diamond (C), Os at a substitutional site, charge +1, spin 1/2, about D2d symmetry, nucleus: C with 4 C at 1.53 to 1.55 Å, 3.93 Å from the atom with the most spin, mean of 4 alike
functional: PBEsol on HSE06 geometries
remark: not a gapped ground state in this method
isotropic ¹³C hyperfine coupling a: 3.39 MHz
axial ¹³C hyperfine coupling b (A∥ = a + 2b): 0.82 MHz
net spin on the atom (in its Voronoi cell): 0.007 electrons

α-cristobalite SiO2(101) with 4.9 single Si-OH groups per nm², reaction O-H* + VCl4 → O-VCl3* + HCl (first ligand exchange), lateral cell area of 1.63 nm²
functional: HSE06-D3(BJ)//r2SCAN+rVV10 with a CCSD(T) cluster correction
remark: r2SCAN+rVV10 missed its lab check on barriers
activation barrier (from the adsorbed state): 0.73 eV
reverse barrier (from the adsorbed products): 0.49 eV
overall barrier (largest rise from any state to a later one, desorption included): 0.73 eV

Ge, Sb–vacancy pair (E center) (Sb_Ge–V_Ge), at the measured lattice, charge -2, spin 1/2, about Cs symmetry, nucleus: Sb with 3 Ge at 2.64 to 2.65 Å, part of the defect, 3.37 Å from the atom with the most spin
functional: PBEsol on HSE06 geometries
remark: probably depends on the cell's size
quadrupole coupling eQVzz/h of ¹²¹Sb: 140 MHz
net spin on the atom (in its Voronoi cell): 0.008 electrons

cubic WN (Pm-3m), Cr replacing W
functional: DFT (r2SCAN)
remark: not checked against measurements
solution energy (against bulk Cr and bulk W): 0.50 eV

initially bare Mo(110), then modified (added F: 3.6 per nm²), recoil ejection of Mo from the surface, kick along the outward normal to the Mo atom, which has 10 Mo-Mo and 1 Mo-F bonds to the surface and lies 1.43 Å below the highest atom, 0.84 nm² cell at 0 K
functional: PBEsol on r2SCAN geometries
remark: the same calculation in r2SCAN missed its lab check on differences between elements' cohesive energies
frozen-atom removal energy (to take neutral Mo far away with every atom frozen): 8.80 eV

hexagonal WC (P-6m2), fluorine trapped by the tungsten vacancy, F with 2 W and 6 C neighbors
functional: RPBE on rescaled r2SCAN geometries
remark: not checked against measurements
binding energy of interstitial F to the vacancy (positive if they attract, without zero-point energy): 3.56 eV
binding energy of interstitial F to the vacancy (positive if they attract, with zero-point energy from r2SCAN): 3.59 eV

polar orthorhombic (Pca21) ZrO2 with Sr on 6.25% of the cation sites and W on 6.25% of the cation sites, fully relaxed Zr28Sr2W2O64 supercell, one special quasi-random structure
functional: DFT (LDA)
mean static permittivity (at fixed strain): 27.0
static permittivity along the long axis a (at fixed strain): 22.7
static permittivity along b (at fixed strain): 29.5
static permittivity along the polar axis c (at fixed strain): 28.9

clean Pd(111), Si atom (in C6H14NSi; bonded to N, and to 3 Pd of the surface) of reacted SiH3(NiPr2) (split into C6H14NSi (on Pd) and 3 × H (on Pd)), coverage 0.95 × 10¹⁴ cm⁻²
functional: RPBE ΔSCF on r2SCAN+rVV10 geometries
remark: not checked against measurements; other products may be lower
core-level Si 2p3/2 binding-energy shift (relative to Si bonded to 3 H and N in gaseous SiH3(NiPr2), after adding the adsorbate-free surface's work function): -1.56 eV